formula & system & theory & remark & ¹⁷⁵Lu isotropic hyperfine coupling constant A_iso [MHz] & anisotropic ¹⁷⁵Lu hyperfine constant b (A∥ = a + 2b) [MHz] \\
\hline
m-hafnia & Lu incorporated on the Hf sublattice (Lu(Hf)), charge 0, spin 1/2, about C1 symmetry, nucleus: Lu with 7 O at 2.14 to 2.33 Å, part of the defect, 2.25 Å from the atom with the most spin & DD-PBE0 on HSE06 geometries & a lower, rearranged state exists; the isotropic part lacks core polarization & -32.2 & -0.94 \\